Simulation summary

1. CsCl-type IrAl(110) / 4 atomic planes of bcc Ta(110) / CsCl-type IrAl(110) junction, written from the bottom layer up, lattice-matched with 4:6:4 surface cells, strains up to 3.1%, close-packed rows misoriented by 16° at the lower interface and 16° at the upper: r2SCAN (remark: an idealized interface) net Q_Bader/A of the bottom IrAl -3.8 e/nm², Bader charge transfer per unit area, Ta (positive when the Ta donates electrons) 7.6 e/nm², areal net Bader charge of the upper IrAl -3.8 e/nm²
2. the CsCl-type IrAl(110) / 7 atomic planes of N-terminated rock-salt TaN(111) / CsCl-type IrAl(110) junction, listed from the bottom up, matched at 8:12:8 surface cells, strained by up to 3.2%, each crystal's close-packed rows turned from the last one's by 7° then 7°: r2SCAN (remark: an idealized interface; a layer is distorted or partly rebuilt; a lower structure may exist) net Q_Bader/A of the bottom IrAl 4.3 e/nm², total Bader net charge of the TaN divided by cross-sectional area -8.7 e/nm², areal net Bader charge of the upper IrAl 4.3 e/nm²